Mn5Ge3C (P63/mcm) by DFT-r2SCAN -> volumetric mass density 7.49 g/cc, decomposition energy (negative if stable) 91 meV/atom, E_coh per atom 4.01 eV/atom, DOS at EF 0.35 per eV per atom
GdRuO4 (P-1, #2) by DFT-r2SCAN -> formation enthalpy -2.25 eV/atom